Calculated properties

At the HSE06 ΔSCF on r2SCAN geometries level, an In atom (with a share of the trapped electrons; neighbours O at 2.07, 2.20, 2.33 and 2.39 Å; nearest metal In at 2.76 Å; 3.21 Å from the defect) at interstitial H (charge -1; as a hydroxyl; nearest metals In at 2.5 Å, In at 2.5 Å, In at 2.8 Å, Zn at 2.8 Å and In at 3.0 Å) in amorphous InGaZnO4 (cooled at 270 K/ps) (remark: not checked against measurements; a learned potential made the glass; metals trap two of the electrons, and in HSE06 such forms are almost never as stable as charge +1; without the cell's charged background, about 0.2 eV higher per unit of positive charge) shows an In 3d binding energy relative to the average for indium in the defect-free film of -0.37 eV.
According to PBE0-D3(BJ)//ωB97X-D3(BJ), the gas-phase reaction e + SeH(SH) → SH⁺ + SeH + 2e (remark: not checked against measurements) has a thermochemical onset at 0 K of 12.75 eV.
According to transition-state theory on r2SCAN+rVV10, the etch step (*CH2)(*O)2SiF + HCl(g) → (*CH2)(*O)SiClF + *OH (HCl breaking the Si-O back bond; CH2 in place of one of the site's O neighbours) on α-cristobalite SiO2(101) with 4.9 single silanols per nm² (1.63 nm² cell) (remark: this method missed its lab check on barriers) has a log10 of the rate of passage through the TS in s⁻¹ per free site from the gas-phase reactant at 1 Torr and 25 °C of -18.6, a log10 of the rate of passage through the TS in s⁻¹ per free site from the gas-phase reactant at 1 Torr and 250 °C of -9.7, a log10 of the rate of passage through the TS in s⁻¹ per free site from the gas-phase reactant at 1 Torr and 600 °C of -4.8, a log10(k/s⁻¹) for barrier crossing from the adsorbed state at 25 °C of -14.1, a log10(k/s⁻¹) for barrier crossing from the adsorbed state at 250 °C of -2.8 and a log10(k/s⁻¹) for barrier crossing from the adsorbed state at 600 °C of 3.2.
At the PBEsol on HSE06 geometries level, interstitial N in β-Ga2O3 (space group C2/m) (charge +1, spin 1, about Cs symmetry, nucleus: Ga with 4 O at 1.83 to 1.86 Å, 3.08 Å from the atom with the most spin) (remark: the sign means little, as η is near 1) shows a ⁶⁹Ga nuclear quadrupole coupling eQV_zz/h of -15.7 MHz.
According to RPBE//r2SCAN+rVV10, the reaction Si-H* + SiH2(NEt2)2 → Si-SiH2(NEt2)* + HNEt2 (ligand exchange on a hydrogen-ended surface) on Si(100)-(2×1), with one H on each dimer atom (1.18 nm² cell) (remark: not checked against measurements; a higher saddle may lie on the way; a lower path may exist; crowded by its periodic images; the saddle covers only part of the step; the saddle may be that of another motion) has a ΔE‡ (from the adsorbed state) of 1.03 eV, a transition state energy with respect to the isolated reactants of 1.53 eV and a ΔE‡_overall, largest rise from any state to a subsequent one, desorption step included of 1.53 eV.
At the optB88-vdW//rev-vdW-DF2 level, the reaction Rh(cod)Cp(g) + 1/9 (CH3)3CNH2(g) → Rh(s) + 5/6 cod(g) + 7/6 CpH(g) + 5/18 CH3CCH(g) + 1/9 HCN(g) (cod: 1,5-cyclooctadiene) (remark: this method missed its lab check, putting depositions too far uphill) shows a reaction energy from total electronic energies of 1.19 eV, a reaction free energy at 200 °C with each gas at 1 bar of -0.07 eV, a reaction free energy at 300 °C with each gas at 1 bar of -0.32 eV and a reaction free energy at 400 °C with each gas at 1 bar of -0.56 eV.
According to RPBE, Si_W substitutional defect at the coincidence-site interface of tetragonal-phase WSi2(110) and Ta-terminated WC-structured TaN(0001) (interface area per antisite atom 0.71 nm², commensurate at 4:9 surface cells, 0.2° twist, TaN strains 3.1% / 2.3%) (remark: the same calculation in r2SCAN missed its lab check; an idealized interface, with no sites tried inside the TaN; the conductor would break within itself first) has a Rice–Wang strengthening energy per antisite atom on the TaN fracture surface (positive if strengthening, negative if embrittling) of -1.21 eV.
According to ωB97M-V/C-PCM//B3LYP-D4, the cleavage of the Ge-H bond in Ge(GeH3)(OH)2-H (Ge cluster model) by aqueous HF2⁻ (associative attack at 1 molar etchant, with 3 more water molecules included explicitly) (remark: this method missed its lab check; the change with temperature is unreliable; ωB97M-V's barriers for Ge and SiGe are far above those from measured etch rates) has a base-10 logarithm of the per-bond Eyring rate in s⁻¹ at 80 °C and an etchant concentration of 1 mol L⁻¹ of -5.0.
According to r2SCAN+rVV10, hydroxylated rutile SnO2(110), with 4.7 terminal OH and 4.7 bridging OH per nm², after adsorbing 0.8 HF per nm² (A = 1.29 nm² per surface cell) (remark: sensitive to the slab's thickness) has an initial mean Bader charge of surface Sn later bonded to 1 added F of 2.60 e, a mean net atomic charge (Bader) after modification, surface Sn with 1 added F neighbors of 2.65 e, an average initial length of the Sn–O back bonds left unbroken by the modification, for surface Sn atoms that bond to 1 added F of 2.078 Å and a ⟨d(Sn–O)⟩ of the intact back bonds after modification for surface Sn bonded to 1 of the added F atoms of 2.065 Å.
According to DD-RSH-CAM, interstitial nitrogen in α-Al2O3 (space group R-3c) has a dNN(N–O) at q = +3 of 1.39 Å, a dNN(N–O) at q = +1 of 1.21 Å, a dNN(N–O) at q = 0 of 1.34 Å and a dNN(N–O) at q = -1 of 1.45 Å.
According to ωB97M-V//ωB97X-D3(BJ), gaseous SiH2(NEt2)2 (name: bis(diethylamino)silane (BDEAS)) has a weight of N-centered 2p orbitals in the vertical-ionization hole orbital of 71 %, a weight of H-centered 1s orbitals in the vertical-ionization hole orbital of 12 %, a weight of C-centered 2p orbitals in the vertical-ionization hole orbital of 11 % and an RMS radius of the vertically ionized orbital of 2.2 Å.
According to ωB97M-V//ωB97X-D3(BJ), the gas-phase reaction e + Si3H8 → SiH3⁺ + Si2H5 + 2e (remark: not checked against measurements) has a thermochemical onset at 0 K of 11.20 eV.